Relaxed structures from a DFT study of a neutral Al atom on In's site in clean InSb(110)

They can include metastable forms and reference structures, such as a clean host or a free molecule. Learned potentials proposed many of the starting structures, and made any amorphous part.

A slab (AlH12In53Sb54), relaxed in r2SCAN+rVV10 with the first 24 atoms held:
120
Lattice="13.8336 0 0 0 13.0424 0 0 0 32.5" pbc="T T F"
H 0 1.01 6
H 4.611 1.01 6
H 9.222 1.01 6
H 2.306 3.898 6.024
H 6.917 3.898 6.024
H 11.528 3.898 6.024
H 0 7.532 6
H 4.611 7.532 6
H 9.222 7.532 6
H 2.306 10.419 6.024
H 6.917 10.419 6.024
H 11.528 10.419 6.024
In 0 0 7.429
In 4.611 0 7.429
In 9.222 0 7.429
Sb 2.306 4.891 7.429
Sb 6.917 4.891 7.429
Sb 11.528 4.891 7.429
In 0 6.521 7.429
In 4.611 6.521 7.429
In 9.222 6.521 7.429
Sb 2.306 11.412 7.429
Sb 6.917 11.412 7.429
Sb 11.528 11.412 7.429
In 2.306 3.151 9.666
In 6.917 3.151 9.666
In 11.528 3.151 9.667
In 2.306 9.672 9.668
In 6.917 9.672 9.667
In 11.528 9.673 9.668
Sb 0 1.521 9.771
Sb 4.611 1.521 9.77
Sb 9.222 1.521 9.771
Sb 0 8.043 9.77
Sb 4.611 8.042 9.772
Sb 9.223 8.043 9.771
Sb 2.306 4.769 11.994
Sb 6.917 4.769 11.994
Sb 11.528 4.767 11.997
Sb 2.306 11.289 11.997
Sb 6.917 11.289 11.997
Sb 11.528 11.291 11.996
In -0.001 6.396 12.053
In 4.611 6.397 12.057
In 9.223 6.396 12.054
In 0.001 12.918 12.055
In 4.611 12.917 12.054
In 9.222 12.918 12.056
Sb 0.001 1.516 14.343
Sb 4.611 1.518 14.338
Sb 9.221 1.517 14.343
In 2.305 3.148 14.311
In 6.917 3.148 14.311
In 11.528 3.145 14.315
Sb 4.611 8.039 14.344
Sb 9.223 8.038 14.339
Sb 13.832 8.037 14.339
In 2.304 9.667 14.315
In 6.917 9.668 14.315
In 11.528 9.669 14.313
Sb 2.305 4.772 16.628
Sb 6.917 4.772 16.628
Sb 11.528 4.763 16.637
In 4.611 6.402 16.64
In 9.226 6.399 16.632
In 13.83 6.399 16.633
Sb 2.305 11.287 16.635
Sb 6.916 11.287 16.636
Sb 11.527 11.288 16.634
In -0.001 12.917 16.636
In 4.611 12.917 16.628
In 9.222 12.918 16.635
Sb 0.002 1.515 18.929
Sb 4.611 1.518 18.916
Sb 9.22 1.515 18.929
In 2.305 3.149 18.945
In 6.917 3.149 18.945
Sb 4.611 8.044 18.934
Sb 9.227 8.043 18.923
Sb 13.828 8.043 18.922
In 11.528 3.145 18.963
In 2.302 9.671 18.961
In 6.92 9.671 18.961
In 11.528 9.683 18.967
In 4.611 6.398 21.218
In 9.222 6.403 21.21
In 13.832 6.403 21.209
In 0.013 12.935 21.231
In 4.611 12.914 21.199
In 9.209 12.935 21.232
Sb 2.304 4.759 21.266
Sb 6.917 4.759 21.267
Sb 11.527 4.759 21.285
Sb 2.308 11.271 21.293
Sb 6.913 11.271 21.293
Sb 11.528 11.304 21.289
Sb 4.61 1.525 23.5
Sb 0.014 1.563 23.53
Sb 9.206 1.564 23.53
Sb 9.23 8.073 23.503
Sb 13.827 8.072 23.502
Sb 4.611 8.012 23.56
In 2.334 3.201 23.652
In 6.886 3.201 23.653
In 11.527 3.191 23.669
In 2.315 9.687 23.669
In 6.908 9.686 23.669
In 11.529 9.723 23.66
Al 4.61 5.952 25.213
In 0.03 5.928 25.306
In 9.193 5.929 25.306
In 0.004 12.443 25.31
In 4.608 12.43 25.308
In 9.212 12.443 25.309
Sb 2.445 4.671 26.084
Sb 6.777 4.673 26.083
Sb 11.528 4.575 26.152
Sb 2.304 11.065 26.157
Sb 6.914 11.065 26.156
Sb 11.526 11.085 26.154

A slab (AlH12In53Sb54), relaxed in r2SCAN+rVV10 with the first 24 atoms held:
120
Lattice="13.8336 0 0 0 13.0424 0 0 0 32.5" pbc="T T F"
H 0 1.01 6
H 4.611 1.01 6
H 9.222 1.01 6
H 2.306 3.898 6.024
H 6.917 3.898 6.024
H 11.528 3.898 6.024
H 0 7.532 6
H 4.611 7.532 6
H 9.222 7.532 6
H 2.306 10.419 6.024
H 6.917 10.419 6.024
H 11.528 10.419 6.024
In 0 0 7.429
In 4.611 0 7.429
In 9.222 0 7.429
Sb 2.306 4.891 7.429
Sb 6.917 4.891 7.429
Sb 11.528 4.891 7.429
In 0 6.521 7.429
In 4.611 6.521 7.429
In 9.222 6.521 7.429
Sb 2.306 11.412 7.429
Sb 6.917 11.412 7.429
Sb 11.528 11.412 7.429
In 2.306 3.153 9.669
In 6.917 3.151 9.667
In 11.527 3.151 9.667
In 2.306 9.672 9.667
In 6.916 9.672 9.667
In 11.528 9.672 9.668
Sb 0 1.523 9.769
Sb 4.611 1.523 9.769
Sb 9.222 1.522 9.771
Sb 0 8.042 9.772
Sb 4.611 8.041 9.772
Sb 9.222 8.043 9.771
Sb 2.306 4.767 12.001
Sb 6.917 4.768 11.996
Sb 11.527 4.767 11.996
Sb 2.306 11.291 11.995
Sb 6.916 11.29 11.996
Sb 11.529 11.29 11.996
In 0 6.395 12.056
In 4.611 6.395 12.057
In 9.222 6.396 12.055
In 0 12.919 12.052
In 4.611 12.919 12.052
In 9.223 12.917 12.053
Sb -0.001 1.518 14.337
Sb 4.612 1.518 14.337
Sb 9.222 1.511 14.342
In 2.305 3.147 14.322
In 6.92 3.146 14.314
In 11.525 3.146 14.315
Sb 0 8.038 14.341
Sb 4.611 8.039 14.341
Sb 9.222 8.041 14.339
In 2.305 9.669 14.312
In 6.916 9.669 14.314
In 11.529 9.669 14.314
Sb 2.306 4.769 16.643
Sb 6.92 4.773 16.631
Sb 11.525 4.773 16.631
In 0 6.399 16.634
In 4.611 6.399 16.633
In 9.222 6.408 16.637
Sb 2.305 11.287 16.633
Sb 6.913 11.283 16.639
Sb 11.531 11.283 16.638
In -0.001 12.918 16.627
In 4.611 12.917 16.625
In 9.222 12.911 16.634
Sb -0.001 1.525 18.91
Sb 4.612 1.524 18.91
Sb 9.222 1.524 18.915
Sb 0.008 8.026 18.935
Sb 4.603 8.025 18.935
Sb 9.222 8.055 18.928
In 2.307 3.155 18.969
In 6.917 3.157 18.954
In 11.527 3.157 18.954
In 2.306 9.668 18.955
In 6.903 9.671 18.97
In 11.541 9.672 18.97
In 0.017 6.387 21.228
In 4.592 6.387 21.229
In 9.221 6.421 21.218
In 0.01 12.943 21.205
In 4.601 12.942 21.206
In 9.222 12.926 21.201
Sb 2.305 4.701 21.343
Sb 6.919 4.772 21.276
Sb 11.524 4.772 21.276
Sb 2.306 11.283 21.274
Sb 6.907 11.296 21.287
Sb 11.538 11.296 21.287
Sb 0.095 1.619 23.467
Sb 4.515 1.62 23.467
Sb 9.222 1.561 23.486
Sb 0.003 8.072 23.513
Sb 4.61 8.072 23.514
Sb 9.223 8.084 23.52
Al 2.305 3.167 23.573
In 6.892 3.184 23.642
In 11.552 3.185 23.642
In 2.307 9.721 23.661
In 6.911 9.725 23.667
In 11.536 9.724 23.667
In 4.612 5.871 25.242
In 13.832 5.871 25.242
In 9.223 5.919 25.296
In 0.025 12.508 25.265
In 4.58 12.509 25.265
In 9.22 12.467 25.289
Sb 2.305 4.418 25.939
Sb 6.919 4.546 26.138
Sb 11.526 4.545 26.139
Sb 2.304 11.113 26.139
Sb 6.886 11.145 26.13
Sb 11.554 11.143 26.13

A slab (AlH12In53Sb54), relaxed in r2SCAN+rVV10 with the first 24 atoms held:
120
Lattice="13.8336 0 0 0 13.0424 0 0 0 32.5" pbc="T T F"
H 0 1.01 6
H 4.611 1.01 6
H 9.222 1.01 6
H 2.306 3.898 6.024
H 6.917 3.898 6.024
H 11.528 3.898 6.024
H 0 7.532 6
H 4.611 7.532 6
H 9.222 7.532 6
H 2.306 10.419 6.024
H 6.917 10.419 6.024
H 11.528 10.419 6.024
In 0 0 7.429
In 4.611 0 7.429
In 9.222 0 7.429
Sb 2.306 4.891 7.429
Sb 6.917 4.891 7.429
Sb 11.528 4.891 7.429
In 0 6.521 7.429
In 4.611 6.521 7.429
In 9.222 6.521 7.429
Sb 2.306 11.412 7.429
Sb 6.917 11.412 7.429
Sb 11.528 11.412 7.429
In 2.306 3.153 9.668
In 6.917 3.153 9.667
In 11.528 3.151 9.667
In 2.306 9.67 9.666
In 6.916 9.67 9.666
In 11.528 9.671 9.667
Sb 0.001 1.523 9.77
Sb 4.611 1.523 9.769
Sb 9.222 1.522 9.77
Sb -0.001 8.042 9.77
Sb 4.611 8.04 9.775
Sb 9.223 8.042 9.771
Sb 2.305 4.771 11.996
Sb 6.918 4.771 11.996
Sb 11.528 4.762 11.999
Sb 2.307 11.289 11.993
Sb 6.916 11.289 11.993
Sb 11.528 11.291 11.993
In 4.611 6.398 12.066
In 9.226 6.397 12.055
In 13.83 6.397 12.055
In 0.001 12.917 12.052
In 4.611 12.918 12.051
In 9.221 12.917 12.053
Sb 0.004 1.509 14.343
Sb 4.611 1.515 14.336
Sb 9.218 1.51 14.343
In 2.305 3.145 14.309
In 6.917 3.145 14.309
In 11.528 3.137 14.316
Sb 9.225 8.045 14.336
Sb 13.83 8.044 14.336
In 2.305 9.669 14.311
In 6.916 9.67 14.311
In 11.528 9.681 14.318
Sb 4.611 8.04 14.355
Sb 2.305 4.771 16.624
Sb 6.917 4.771 16.624
Sb 11.528 4.769 16.627
In -0.001 6.4 16.624
In 4.611 6.4 16.649
In 9.223 6.4 16.624
Sb 2.314 11.273 16.642
Sb 6.908 11.273 16.642
Sb 11.528 11.308 16.637
In 0.016 12.921 16.644
In 4.611 12.915 16.626
In 9.205 12.922 16.644
Sb 0.016 1.545 18.923
Sb 4.611 1.525 18.91
Sb 9.206 1.544 18.923
Sb 9.225 8.043 18.913
Sb 13.83 8.043 18.912
In 2.325 3.182 18.965
In 6.898 3.182 18.965
In 11.528 3.154 18.952
Sb 4.611 7.967 19
In 2.324 9.643 18.962
In 6.898 9.643 18.962
In 11.528 9.68 18.951
In 0.017 6.401 21.197
Al 4.611 6.41 21.179
In 9.204 6.401 21.197
In 0.003 12.936 21.198
In 4.612 12.928 21.195
In 9.219 12.935 21.2
Sb 2.406 4.848 21.26
Sb 6.815 4.848 21.26
Sb 11.527 4.764 21.275
Sb 2.306 11.286 21.262
Sb 6.917 11.285 21.262
Sb 11.528 11.296 21.271
Sb 4.611 7.993 23.353
Sb 4.61 1.548 23.492
Sb 0.021 1.573 23.485
Sb 9.2 1.574 23.485
Sb 9.227 8.067 23.491
Sb 13.829 8.066 23.491
In 2.328 3.228 23.623
In 6.893 3.229 23.624
In 2.328 9.675 23.611
In 6.894 9.674 23.611
In 11.528 9.717 23.646
In 11.528 3.189 23.656
In 4.61 5.923 25.252
In 9.224 5.925 25.293
In 13.832 5.925 25.293
In 0.019 12.446 25.261
In 4.608 12.43 25.271
In 9.197 12.446 25.26
Sb 2.312 4.567 26.135
Sb 6.91 4.569 26.134
Sb 11.528 4.56 26.148
Sb 2.313 11.044 26.103
Sb 6.904 11.044 26.103
Sb 11.525 11.116 26.118

A slab (AlH12In53Sb54), relaxed in r2SCAN+rVV10 with the first 24 atoms held:
120
Lattice="13.8336 0 0 0 13.0424 0 0 0 32.5" pbc="T T F"
H 0 1.01 6
H 4.611 1.01 6
H 9.222 1.01 6
H 2.306 3.898 6.024
H 6.917 3.898 6.024
H 11.528 3.898 6.024
H 0 7.532 6
H 4.611 7.532 6
H 9.222 7.532 6
H 2.306 10.419 6.024
H 6.917 10.419 6.024
H 11.528 10.419 6.024
In 0 0 7.429
In 4.611 0 7.429
In 9.222 0 7.429
Sb 2.306 4.891 7.429
Sb 6.917 4.891 7.429
Sb 11.528 4.891 7.429
In 0 6.521 7.429
In 4.611 6.521 7.429
In 9.222 6.521 7.429
Sb 2.306 11.412 7.429
Sb 6.917 11.412 7.429
Sb 11.528 11.412 7.429
In 2.306 3.155 9.676
In 6.92 3.151 9.667
In 11.525 3.151 9.667
In 2.306 9.672 9.666
In 6.915 9.671 9.666
In 11.529 9.672 9.667
Sb 0 1.525 9.769
Sb 4.611 1.524 9.769
Sb 9.222 1.517 9.773
Sb 0.001 8.042 9.77
Sb 4.61 8.042 9.77
Sb 9.222 8.045 9.768
Sb 2.305 4.767 12.014
Sb 6.92 4.774 11.992
Sb 11.525 4.774 11.992
Sb 2.306 11.288 11.993
Sb 6.912 11.284 11.998
Sb 11.533 11.284 11.998
In 0.001 12.917 12.049
In 4.611 12.917 12.049
In 0.001 6.396 12.053
In 4.61 6.397 12.053
In 9.222 6.408 12.058
In 9.222 12.907 12.055
Sb 0 1.52 14.331
Sb 4.611 1.52 14.331
Sb 9.222 1.518 14.331
In 2.305 3.149 14.34
In 6.917 3.148 14.305
In 11.527 3.148 14.305
Sb 0.009 8.022 14.349
Sb 4.601 8.023 14.349
Sb 9.222 8.059 14.34
In 2.305 9.666 14.31
In 6.899 9.672 14.325
In 11.545 9.672 14.325
Sb 6.919 4.771 16.621
Sb 11.526 4.771 16.621
In 0.019 6.37 16.637
In 4.593 6.371 16.637
In 9.222 6.404 16.617
Sb 2.305 11.294 16.624
Sb 6.9 11.315 16.633
Sb 11.543 11.315 16.633
In 9.222 12.923 16.624
In 0.018 12.951 16.642
In 4.592 12.951 16.641
Sb 2.306 4.697 16.721
Sb 9.222 1.532 18.906
Sb 0.1 1.605 18.904
Sb 4.511 1.604 18.905
Al 2.305 3.153 18.93
In 6.894 3.151 18.941
In 11.55 3.151 18.941
Sb 4.611 8.042 18.903
Sb 9.222 8.048 18.905
Sb 13.832 8.043 18.903
In 2.305 9.673 18.943
In 6.915 9.676 18.938
In 11.529 9.677 18.938
Sb 2.305 4.685 21.146
In 0.016 6.371 21.164
In 4.593 6.371 21.165
In 9.221 6.403 21.187
Sb 6.901 11.309 21.243
Sb 11.543 11.309 21.243
In 9.222 12.932 21.19
In 0.016 12.958 21.167
In 4.594 12.958 21.168
Sb 6.918 4.756 21.267
Sb 11.525 4.757 21.268
Sb 2.305 11.292 21.26
Sb 4.613 1.541 23.489
Sb 9.222 1.537 23.499
Sb 13.83 1.54 23.489
Sb 0.012 8.051 23.454
Sb 4.599 8.051 23.454
Sb 9.223 8.089 23.465
In 2.305 3.183 23.582
In 6.919 3.185 23.65
In 2.306 9.708 23.632
In 6.898 9.712 23.608
In 11.548 9.712 23.608
In 11.525 3.186 23.65
In 4.614 5.922 25.267
In 9.221 5.948 25.269
In 13.83 5.922 25.267
In 0.002 12.433 25.281
In 4.603 12.433 25.28
In 9.218 12.417 25.279
Sb 2.305 4.543 26.078
Sb 6.924 4.575 26.13
Sb 11.52 4.576 26.13
Sb 2.304 11.061 26.131
Sb 6.905 11.053 26.116
Sb 11.534 11.054 26.115

A slab (AlH12In53Sb54), relaxed in r2SCAN+rVV10 with the first 24 atoms held:
120
Lattice="13.8336 0 0 0 13.0424 0 0 0 32.5" pbc="T T F"
H 0 1.01 6
H 4.611 1.01 6
H 9.222 1.01 6
H 2.306 3.898 6.024
H 6.917 3.898 6.024
H 11.528 3.898 6.024
H 0 7.532 6
H 4.611 7.532 6
H 9.222 7.532 6
H 2.306 10.419 6.024
H 6.917 10.419 6.024
H 11.528 10.419 6.024
In 0 0 7.429
In 4.611 0 7.429
In 9.222 0 7.429
Sb 2.306 4.891 7.429
Sb 6.917 4.891 7.429
Sb 11.528 4.891 7.429
In 0 6.521 7.429
In 4.611 6.521 7.429
In 9.222 6.521 7.429
Sb 2.306 11.412 7.429
Sb 6.917 11.412 7.429
Sb 11.528 11.412 7.429
In 2.306 3.16 9.684
In 6.917 3.151 9.664
In 11.528 3.151 9.664
In 2.306 9.669 9.663
In 6.902 9.675 9.673
In 11.542 9.675 9.674
Sb 0.002 1.528 9.763
Sb 4.609 1.528 9.763
Sb 9.222 1.524 9.766
Sb 0.009 8.028 9.779
Sb 4.602 8.028 9.779
Sb 9.222 8.059 9.766
Sb 6.919 4.774 11.986
Sb 11.526 4.774 11.986
In 9.222 6.405 12.041
Sb 2.306 11.295 11.985
Sb 6.9 11.314 11.992
Sb 11.545 11.314 11.992
In 9.223 12.918 12.045
Sb 2.306 4.695 12.082
In 0.019 6.37 12.06
In 4.592 6.37 12.06
In 0.02 12.949 12.062
In 4.592 12.949 12.062
Sb 9.222 1.527 14.321
Sb 0.099 1.601 14.32
Sb 4.512 1.601 14.32
Al 2.305 3.148 14.292
In 6.896 3.146 14.297
In 11.549 3.146 14.297
Sb 0 8.042 14.321
Sb 4.611 8.042 14.321
Sb 9.222 8.052 14.321
In 2.305 9.67 14.298
In 6.913 9.676 14.295
In 11.531 9.676 14.295
Sb 2.306 4.696 16.5
Sb 6.919 4.771 16.612
Sb 11.525 4.771 16.612
In 0.019 6.37 16.587
In 4.592 6.369 16.587
In 9.222 6.404 16.606
Sb 2.305 11.296 16.612
Sb 6.9 11.316 16.598
Sb 11.544 11.316 16.598
In 9.222 12.923 16.607
In 0.019 12.953 16.587
In 4.592 12.952 16.586
Sb 0 1.525 18.895
Sb 4.612 1.524 18.895
Sb 9.222 1.522 18.897
In 2.306 3.154 18.888
In 6.918 3.154 18.934
In 11.526 3.154 18.935
Sb 0.01 8.025 18.874
Sb 4.601 8.024 18.874
Sb 9.222 8.06 18.885
In 2.306 9.669 18.929
In 6.899 9.674 18.909
In 11.545 9.674 18.909
Sb 2.305 4.762 21.22
In -0.001 6.405 21.174
In 4.61 6.405 21.176
In 9.221 6.417 21.174
Sb 6.912 11.272 21.245
Sb 11.532 11.272 21.245
In -0.001 12.921 21.176
In 4.612 12.921 21.177
In 9.222 12.912 21.174
Sb 6.919 4.768 21.255
Sb 11.524 4.768 21.255
Sb 2.305 11.279 21.253
Sb 4.613 1.545 23.47
Sb 9.222 1.537 23.471
Sb 13.831 1.544 23.47
Sb 0.002 8.064 23.474
Sb 4.609 8.064 23.475
Sb 9.223 8.068 23.48
In 2.305 3.187 23.602
In 6.92 3.187 23.63
In 11.524 3.187 23.631
In 2.306 9.71 23.636
In 6.915 9.709 23.632
In 11.531 9.709 23.631
In 4.612 5.916 25.269
In 9.222 5.921 25.275
In 13.831 5.917 25.269
In 4.607 12.446 25.274
In 9.219 12.44 25.276
In 13.832 12.446 25.274
Sb 2.305 4.543 26.1
Sb 6.917 4.553 26.123
Sb 11.527 4.553 26.124
Sb 2.303 11.081 26.126
Sb 6.911 11.077 26.123
Sb 11.528 11.077 26.123
